Crystal  Theory  Remark  Thermochemical threshold Eth(0 K) [eV]
gas-phase dissociative electron attachment e⁻ + GaMe2(GeH3) → GaMe2 + GeH3⁻  ωB97M-V//ωB97X-D3(BJ)  not checked against measurements  1.22
the gas-phase dissociative electron attachment e⁻ + NiCl2(NHMe2) → NiCl2⁻ + HNMe2  r²SCAN-D4//ωB97X-D3(BJ)  not checked against measurements  -1.21
dissociative attachment process e + BF₂(NH₂) → F⁻ + BF(NH₂) in the gas phase  r²SCAN-D4//ωB97X-D3(BJ)  not checked against measurements  3.83
gas-phase dissociative ionization e⁻ + InMe2(OCH2CF3) → InMe(OCH2CF3) + CH3⁺ + 2 e⁻  r²SCAN-D4//ωB97X-D3(BJ)  not checked against measurements  12.55
gas-phase dissociative electron attachment e⁻ + InMe2(nBu) → InMe2⁻ + nBu  PBE0-D3(BJ)//ωB97X-D3(BJ)  not checked against measurements  1.26
dissociative attachment process e + ScBr₃ → Br⁻ + ScBr₂ in the gas phase  r²SCAN-D4//ωB97X-D3(BJ)  not checked against measurements  1.26
the gas-phase dissociative ionization e⁻ + MoClBr3 → MoBr3⁺ + Cl + 2 e⁻  r²SCAN-D4//ωB97X-D3(BJ)  not checked against measurements  12.13
gas-phase dissociative ionization e⁻ + InMe2(NH3) → InMe2⁺ + NH3 + 2 e⁻  ωB97M-V//ωB97X-D3(BJ)  not checked against measurements  6.32
gas-phase dissociative ionization e⁻ + ZnEt(NHtBu) → ZnEt + NHtBu⁺ (rearranged) + 2 e⁻  PBE0-D3(BJ)//ωB97X-D3(BJ)  not checked against measurements  8.10
the gas-phase dissociative electron attachment e⁻ + ZnClBr → ZnBr⁻ + Cl  B2GP-PLYP-D3(BJ)//ωB97X-D3(BJ)  not checked against measurements  2.09
the gas-phase dissociative electron attachment e⁻ + Si(NMe2)2(OH) → Si(NMe2)2 + OH⁻  r²SCAN-D4//ωB97X-D3(BJ)  not checked against measurements  1.99
dissociative attachment process e + COS → O⁻ + CS in the gas phase  PBE0-D3(BJ)//ωB97X-D3(BJ)  not checked against measurements  5.84